- single Ru atom on suspended graphene with a one-ring pore (six C atoms removed) and N substituted at its 6 rim sites: HSE06+rVV10 on r2SCAN+rVV10 geometries (remark: the same calculation in r2SCAN+rVV10 missed its lab check) Eb at the lowest-energy site, relative to the free atom (positive = bound) 4.27 eV, energy at the most stable site relative to an adatom on the pristine sheet -2.91 eV
- one nickel atom on free-standing monolayer 1H-WS2 with oxygen in place of one sulfur of the upper face: r2SCAN+rVV10 (remark: this method missed its lab check) Eb at the lowest-energy site, relative to the free atom (positive = bound) 2.98 eV, saddle-point energy for permeation relative to the free atom 1.54 eV, formation energy at the most stable site, referenced to bulk Ni 1.87 eV, saddle-point energy for Ni permeation through the sheet, relative to bulk Ni 6.39 eV, energy at the most stable site relative to an adatom on the pristine sheet 0.02 eV, energy of the penetration transition state referenced to the adatom on the pristine sheet 4.53 eV